First-principles data

TlInZr2O6 (space group Amm2) by DFT-PBEsol -> D_calc 6.904 g/cm³, average nearest-neighbour interatomic distance 2.104 Å, lattice parameter along the a axis 8.145 Å, unit-cell edge length b 5.800 Å, c lattice constant 6.086 Å, average distance from the In site to its 5 nearest neighbors 2.212 Å